| compound | symmetry | system | method | remark | highest phonon wavenumber at q = 0 (without LO–TO splitting) [cm⁻¹] |
|---|---|---|---|---|---|
| NaLiNb2O6 | R3, No. 146 | at 6 gigapascals | PBEsol | without LO-TO splitting | 916 |
| CaBi2SnO6 | R-3 | - | SevenNet-l3i5 (machine-learned potential) | without LO-TO splitting | 586 |
| SrAl2TiO6 | I-42m | - | rigid-ion Morse (force field) | doubtful: it relaxed to a cell whose proportions differ from the given one's by over 8%; without LO-TO splitting | 877 |
| InGaPAs | Pmm2, No. 25 | +1% (100) biaxial strain | PBE | without LO-TO splitting | 301 |